Simulation summary

[r²SCAN] monoclinic WSiC2 [Cm], (001)-plane biaxial strain: -2.4%, cell clamped out of plane: calculated band gap E_g = 0.00 eV